Calculated properties

Formula, Space group, Case, Functional, Remark, Result
ScSb3Ga4O12, P2, -, r2SCAN meta-GGA, -, formation energy -2.0 eV atom⁻¹
Pt2Au, I4/mmm, -, DFT (PBEsol), -, intrinsic resistivity at 300 K 10 μΩ·cm
Zr3Ti3Al2Si, P-62m, -, DFT (PBEsol), -, formation energy -0.5 eV atom⁻¹
AuCrS2, R-3m, -2% biaxial strain in the (10-10) plane, WC, -, maximum atom-resolved spin moment 2.834 Bohr magnetons
BaAgSeF, P4/nmm, under uniaxial strain of +2% in the [100] direction, DFT (PBEsol), -, V/N 22 A^3/atom
chlorogermane (GeH3Cl), Cmc2_1, -, DFT-LDA, -, V/N 14 A^3/atom
barium zirconium selenide (BaZrSe3), Cmmm, -, DFT (PBEsol), -, formation energy -1.6 eV atom⁻¹
MgZn3Y2Si4, Fmmm, -, r2SCAN meta-GGA, -, ρ 4.713 g/cm³; nearest-neighbor distance averaged over all atoms 2.562 Å; lattice parameter a 7.913 Å; length of lattice vector b 8.210 Å; unit cell dimension c 11.08 Å; mean nearest-neighbour (NN) distance of magnesium for a coordination number of 8 2.741 Å
Ti2AlSi, P4/mmm, -, DFT (PBEsol), -, K_0 138 GPa
Mg2ZnCdTe4, Pm, -1.2% equibiaxial strain in (001), r2SCAN meta-GGA, without LO-TO splitting, highest optical phonon frequency at Γ 269 cm^-1
Mg2HfO4, C2/m, -, PET-OMAD-S (machine-learned potential), -, V/N 13 A^3/atom
BAl3PSb3, R3m, -, PET-MAD-S 1.6 (machine-learned potential), -, formation energy 0.1 eV atom⁻¹
ZrVB4, P6/mmm, -, DFT (PBEsol), -, ρ_ph(300 K) in the ab plane 7.429 μΩ·cm; c-axis ρ_e-ph at 300 K 10.66 μΩ·cm; electron-phonon mass enhancement parameter λ 0.322; mean free path of electrons at 300 K 12.28 nm
AlB2P3, P3m1, at 8 GPa, PBE0-1/3, -, computed E_g 1.7 eV
C14 ZrAl2, P63/mmc, -, r2SCAN meta-GGA, doubtful, ρ_ph(300 K) in the ab plane 36.81 μΩ·cm; c-axis ρ_e-ph at 300 K 27.75 μΩ·cm; electron-phonon mass enhancement parameter λ 0.124; mean free path of electrons at 300 K 13.17 nm
Ba6ZrSe5S3, Fmm2, -, r2SCAN meta-GGA, -, frequency of the lowest Γ-point optical mode (negative values denote imaginary frequencies) 39.58 cm^-1; average high-frequency dielectric constant 4.666; isotropically averaged refractive index n(λ → ∞) 2.160